Formula  Symmetry  Functional  Isotropic shear modulus μ (Hill approximation) [GPa]  Isotropic Young's modulus in the Voigt–Reuss–Hill (VRH) scheme [GPa]  Polycrystalline Poisson's ratio ν (Hill average)  Longitudinal acoustic velocity (polycrystalline average) [km s⁻¹]  Isotropic aggregate V_S [km s⁻¹]  θ_D from elastic constants [K]
Cd2HgZnTe4  Cm  PET-MAD-S 1.6 (machine-learned potential)  14.87  39.72  0.336  3.113  1.548  160.4